DFT results

NbCrCo (space group Imma), P = 12 GPa by PET-OMat-S (machine-learned potential) (remark: without LO-TO splitting) => highest-frequency Γ mode without LO–TO splitting 363 1/cm
SrAg2Se2 (space group P-3m1) by DFT-PBEsol => me* 0.07 m0
FeSi2 (space group I4/mcm) by BLYP+SOC (remark: not the ground state) => N(E) within ~0.2 eV of EF 0.430 states/eV per atom, maximum site-projected spin moment 0.983 Bohr magnetons, highest atom-resolved orbital moment mL in absolute value 0.013 Bohr magnetons
Mo3Rh2Pt (space group P-6m2) by DFT-HSE06 => bulk modulus 298 GPa
SrCa2F6 (space group P-31m) by r2SCAN+D3(BJ) => E_f -4.15 eV/atom
Li2Si (space group R-3m) by r2SCAN+rVV10 => average volume per atom 16.7 A^3/atom
Sc3Sn (space group P63/mmc) by DFT-HSE06 => N(E) within ~0.2 eV of EF 1.195 states/eV per atom
TaNi3Al2 (space group P4/mmm) by SevenNet-0 (machine-learned potential) => C11 133.7 GPa, C12 137.0 GPa, C13 146.5 GPa, C33 190.8 GPa, C44 50.25 GPa
Zr2NbCN (space group C2) by DFT-r2SCAN => resistivity ρ at 300 K 45.6 uOhm cm
CaBiO2Cl (space group P21/m) by DFT-PBEsol => E_f -2.09 eV/atom
WPd2 (space group Immm) by PET-OMAD-S (machine-learned potential) => E_f -0.13 eV/atom
ordered Hf0.5Ti0.5IrZnGa (space group P-4m2) by DFT-PBEsol => C44 90.11 GPa, Poisson's ratio (Hill) 0.395, polycrystalline longitudinal elastic wave velocity vl 4.334 km/s, polycrystalline transverse sound velocity 1.806 km/s, θD from elastic constants 247.5 K
SrPb2Bi (space group P4/mmm), -1.6% isotropic strain within the (110) plane by sX-LDA => N(E) within ~0.2 eV of EF 0.526 states/eV per atom, average band velocity magnitude at EF 6.241 10⁵ m/s
Na2SrBiF (space group P4/mmm) by DFT (LDA) (remark: doubtful: the gap is so narrow that the bands may be inverted) => me* 0.07 m0
ReSSe (space group P-3m1) by optB88-vdW => N(E) within ~0.2 eV of EF 0.685 states/eV per atom
In2GaP3 (space group P3m1), -2.25% isotropic strain within the (0001) plane by DFT-HSE06 => theoretical minimum vertical band gap 1.510 eV
Na2MgSnSe4 (space group I-4), P = 1 GPa by AM05 => average volume per atom 28.0 A^3/atom
InSeI (space group C2/m) by rVV10 (remark: doubtful: it relaxed to a cell whose proportions differ from the given one's by over 8%) => me* 0.13 m0
Mg4RhCu (space group I422), +2.25% shear, axes [110] and [001] by DFT-r2SCAN => N(E) within ~0.2 eV of EF 0.225 states/eV per atom, E_strain 1.077 meV atom⁻¹, shear stress 0.850 GPa
ScZrGa (space group I4mm) by PET-OMat-S (machine-learned potential) => average volume per atom 20.7 A^3/atom
Ba2Ag2Al (space group Immm), lattice parameters set to Sr2Ag2Al values by DFT-r2SCAN => avg. NN distance rNN 2.973 Å, ⟨dNN⟩ (Ba site, 15-fold coordination) 3.622 Å
Ba4SrTe5 (space group R-3m) by B3PW91 => theoretical minimum vertical band gap 3.246 eV
ReMoS3Te (space group P3m1) by DFT (LDA) => average volume per atom 18.1 A^3/atom
Ca3Fe2O5 (space group Immm) by DFT-HSE06 => net spin moment 0.80 μB per atom